Computed values

At the MACE-MPA-0+D3(BJ) (machine-learned potential) level, Cu3VSe3S in R3m shows a VRH shear modulus G of 26.70 GPa, a polycrystalline Young's modulus (Hill) of 66.40 GPa, a highest Γ-point phonon frequency of the simulation cell of 392.2 1/cm, a Cu3VSe4–Cu3VS4 mixing energy (P-43m endmembers as reference) of -3.66 meV per atom, a ν (Hill average) of 0.243 and a vL (polycrystal) of 3.870 km/s.